Calculated properties

formula; space group; case; functional; remark; result
In2Te3; #109; -; v2-sregTM; -; median ħω of optical transitions 4.214 eV
CaBi2ZrO6; R3; at 8 GPa; HSE06+BSE; -; median ħω of optical transitions 6.258 eV
TiSrO3; #74; -; B3PW91; -; median ħω of optical transitions 8.180 eV
BiSbSi2O7; #5; -; DFT (r2SCAN); -; median ħω of optical transitions 7.795 eV
GeCl3; #148; pressurized to 2 GPa; G0W0+BSE; -; median ħω of optical transitions 10.84 eV
Cu2SiSe3; #9; +4.5% biaxial strain parallel to (100), zero out-of-plane strain; DFT (r2SCAN); -; "median ħω of optical transitions 3.068 eV; strain energy Es 39.61 meV per atom; average in-plane stress (tensile positive) 6.191 GPa"
stannite ZnCu2SiS4; -; under biaxial strain of +1.6% in the (110) plane; DFT-PBEsol; -; "median ħω of optical transitions 5.249 eV; strain energy Es 4.213 meV per atom; average in-plane stress (tensile positive) 2.474 GPa"
Bi2Ca2O7; #12; -; DFT (r2SCAN); -; median ħω of optical transitions 5.876 eV
ZnCdTe2; #115; +3% [110] uniaxial strain, lateral dimensions fixed; HSE06+BSE; -; median ħω of optical transitions 3.813 eV
Mg2Hg2S3Te; #8; -; DFT-PBEsol; -; median ħω of optical transitions 3.685 eV
Cu2ScLuO2Se2; #99; -1.5% [110] uniaxial strain; DFT (r2SCAN); -; "median ħω of optical transitions 5.563 eV; strain energy Es 1.675 meV per atom; uniaxial stress σ (positive in tension) -2.234 GPa"
CuInBaS3; #63; -; vdW-DF2; -; median ħω of optical transitions 4.407 eV
2H-WTe2; -; pressurized to 3 GPa; LAK; -; median ħω of optical transitions 3.775 eV
InLuS3; #36; lattice parameters set to ScInS3 values; r2SCAN+D3(BJ); -; median ħω of optical transitions 6.164 eV
tetragonal NbYO4; -; under biaxial strain of -2% in the (001) plane; DFT-PBEsol; -; "median ħω of optical transitions 7.987 eV; strain energy Es 11.41 meV per atom; average in-plane stress (tensile positive) -7.447 GPa"
NaCuIn2Se4; Fmm2; -; DFT-PBEsol; -; median ħω of optical transitions 3.028 eV
orthorhombic CsPbBr3; Pnma; -2.4% uniaxial strain along [010], other dimensions held; rSCAN; -; median ħω of optical transitions 6.400 eV
SbGaO2Se; #99; under biaxial strain of +1.5% in the (001) plane; DFT (r2SCAN); -; median ħω of optical transitions 4.697 eV
SnGa2MgN4; #25; -; DFT-PBEsol; -; "median ħω of optical transitions 5.789 eV; ΔE relative to the I-42m configuration 42.22 meV per atom"
SrAsH; #160; under biaxial strain of -0.75% in the (0001) plane; HSE06+BSE; -; median ħω of optical transitions 3.912 eV
Cs3H2F; I4/mmm; -; evGW0@r2SCAN; -; median ħω of optical transitions 13.85 eV
PbSn3O8; #6; -; DFT (r2SCAN); doubtful: two programs disagree under PBEsol; median ħω of optical transitions 7.843 eV
MoW3O12; #107; -; Hartree-Fock; -; median ħω of optical transitions 14.52 eV
SnInO3; #162; -; mTASK; -; median ħω of optical transitions 8.251 eV